Computed values

HfVS4, sheet, +1% biaxial strain in its plane by GGA-PBEsol -> DOS within ~0.2 eV of EF 0.487 states/eV per atom, near-EF spin polarization 89.74 %, highest spin magnetic moment among all atomic sites 0.979 Bohr magnetons, E_strained − E_unstrained 1.550 meV/atom, mean in-plane 2D stress (positive = tensile) 0.866 N/m
hexagonal MoAs (space group P63/mmc) by GGA-PBEsol -> DOS within ~0.2 eV of EF 0.480 states/eV per atom
hexagonal TaNbC2 (space group P-6m2) by vdW-DF-cx -> DOS within ~0.2 eV of EF 0.448 states/eV per atom
trigonal ZrTiCrN3 (space group P3m1) by GGA-PBE (remark: not the ground state) -> DOS within ~0.2 eV of EF 0.378 states/eV per atom, near-EF spin polarization 2.62 %, highest spin magnetic moment among all atomic sites 2.312 Bohr magnetons
cubic HfAg5 (space group F-43m), at 10 gigapascals by GGA-PBEsol -> DOS within ~0.2 eV of EF 0.607 states/eV per atom
MgSiAs2 (space group R-3m) by PBE+D3(BJ) -> DOS within ~0.2 eV of EF 0.436 states/eV per atom, ⟨vF⟩ 6.267 10⁵ m/s
monoclinic Ru2RhPt (space group P2/m), at 5 gigapascals by GGA-PBE -> DOS within ~0.2 eV of EF 1.164 states/eV per atom, ⟨vF⟩ 4.656 10⁵ m/s
orthorhombic ZrVN2 (space group Pmm2), fixed NbVN2 cell by GGA-PBE -> DOS within ~0.2 eV of EF 0.666 states/eV per atom, ⟨vF⟩ 2.467 10⁵ m/s
SrCaVO4 (space group I4mm) by GGA-PBEsol -> DOS within ~0.2 eV of EF 0.312 states/eV per atom, near-EF spin polarization 81.80 %, highest spin magnetic moment among all atomic sites 0.742 Bohr magnetons
orthorhombic Pt2PdGe2 (space group Amm2), at 2.5 gigapascals by DFT-LDA -> DOS within ~0.2 eV of EF 0.402 states/eV per atom
NaCl-type InAs, +1.6% (111) biaxial strain, out-of-plane dimension fixed by PBEsol+SOC -> DOS within ~0.2 eV of EF 0.589 states/eV per atom, ⟨vF⟩ 8.013 10⁵ m/s
monoclinic Ni4SiGe3 (space group Pm), sheared by +3.6% between the [001] and [010] axes by optB88-vdW -> DOS within ~0.2 eV of EF 0.320 states/eV per atom, E_strained − E_unstrained 3.892 meV/atom, shearing stress 2.465 GPa
Zr2Ir (space group I4/mcm), +1% biaxial strain in the (001) plane by DFT-LDA -> DOS within ~0.2 eV of EF 1.150 states/eV per atom, E_strained − E_unstrained 3.707 meV/atom, average in-plane normal stress (+ tensile, − compressive) 2.975 GPa
cubic Ga (space group I-43d), [110] axis strained by +3%, remaining dimensions unchanged by DFT-LDA -> DOS within ~0.2 eV of EF 0.459 states/eV per atom
tetragonal FePtNi6 (space group P4/mmm), uniaxial [100] strain of +1% by GGA-PBEsol -> DOS within ~0.2 eV of EF 1.256 states/eV per atom, near-EF spin polarization -62.40 %, highest spin magnetic moment among all atomic sites 2.798 Bohr magnetons, E_strained − E_unstrained 0.598 meV/atom, longitudinal stress in uniaxial tension (+) or compression (−) 1.779 GPa
hexagonal MoReS4 (space group P-6m2), fixed MoReSe4 cell by GGA-PBE -> DOS within ~0.2 eV of EF 0.471 states/eV per atom
tetragonal FeCoPt2 (space group I-4m2) by r2SCAN meta-GGA -> DOS within ~0.2 eV of EF 0.660 states/eV per atom, ⟨vF⟩ 3.530 10⁵ m/s, near-EF spin polarization -52.58 %, highest spin magnetic moment among all atomic sites 3.257 Bohr magnetons
ZrCoH3 (space group Cmcm), +1.12% shear strain between [001] and [010] by GGA-PBE -> DOS within ~0.2 eV of EF 0.369 states/eV per atom, near-EF spin polarization 1.38 %, highest spin magnetic moment among all atomic sites 0.658 Bohr magnetons, E_strained − E_unstrained 0.207 meV/atom, shearing stress 0.743 GPa
monoclinic Si4GeSn3 (space group P2), [010] axis strained by +3%, remaining dimensions unchanged by TPSS -> DOS within ~0.2 eV of EF 0.034 states/eV per atom
monoclinic ZrTiGeSi3 (space group C2), (001) plane strained biaxially by -2% by DFT-LDA -> DOS within ~0.2 eV of EF 0.347 states/eV per atom, E_strained − E_unstrained 13.95 meV/atom, average in-plane normal stress (+ tensile, − compressive) -7.285 GPa
Ba2CuCl4I2 (space group I4/mmm) by DFT-LDA -> DOS within ~0.2 eV of EF 0.245 states/eV per atom, highest spin magnetic moment among all atomic sites 0.000 Bohr magnetons
rhombohedral SbAlP2 (space group R3m) by MS2 -> DOS within ~0.2 eV of EF 0.065 states/eV per atom
rhombohedral ZrNbC2 (space group R-3m) by r2SCAN+rVV10 -> DOS within ~0.2 eV of EF 0.298 states/eV per atom, ⟨vF⟩ 6.741 10⁵ m/s
hexagonal SmCo2Al3 (space group P6/mmm), (0001) plane strained biaxially by +1.5% by GGA-PBEsol (remark: doubtful) -> DOS within ~0.2 eV of EF 2.108 states/eV per atom
tetragonal Be2RuPt (space group P4/mmm), sheared by +3.6% between the [100] and [001] axes by GGA-PBE -> DOS within ~0.2 eV of EF 0.622 states/eV per atom, ⟨vF⟩ 4.758 10⁵ m/s, E_strained − E_unstrained 4.469 meV/atom, shearing stress 3.596 GPa
bcc Ta by PW91 -> DOS within ~0.2 eV of EF 1.313 states/eV per atom, ⟨vF⟩ 6.122 10⁵ m/s
orthorhombic IrS2 (space group Pnnm) by revPBE -> DOS within ~0.2 eV of EF 0.866 states/eV per atom
trigonal Sn3SiC2 (space group P3m1), (0001) plane strained biaxially by -1.2% by DFT-LDA -> DOS within ~0.2 eV of EF 0.273 states/eV per atom
rhombohedral MoCo (space group R-3m) by DFT-LDA (remark: not the ground state) -> DOS within ~0.2 eV of EF 1.262 states/eV per atom, ⟨vF⟩ 4.071 10⁵ m/s, near-EF spin polarization 0.06 %, highest spin magnetic moment among all atomic sites 0.218 Bohr magnetons
ZrMoN2 (space group P-6m2) by SCAN -> DOS within ~0.2 eV of EF 0.221 states/eV per atom, ⟨vF⟩ 2.317 10⁵ m/s
cubic In (space group Pm-3m) by GGA-PBEsol -> DOS within ~0.2 eV of EF 0.524 states/eV per atom, ⟨vF⟩ 13.56 10⁵ m/s, elastic stiffness c11 96.30 GPa, elastic stiffness c12 14.02 GPa, elastic stiffness c44 -5.91 GPa
orthorhombic WC (space group Cmcm), fixed WB cell by GGA-PBEsol -> DOS within ~0.2 eV of EF 0.445 states/eV per atom, ⟨vF⟩ 6.224 10⁵ m/s